Simulation summary

Task: estimate the LAK result for AlCuAu₂Te₄ (No. 39) (at 1 GPa).
Answer: D(E) averaged from about 0.4 eV below to about 0.4 eV above EF 0.504 states/eV per atom

Task: estimate the r2SCAN result for Sn₂Ti₅HfO (No. 8) (cell parameters taken from Ti₅CrSn₂O).
Answer: D(E) averaged from about 0.2 eV below to about 0.2 eV above EF 0.737 states/eV per atom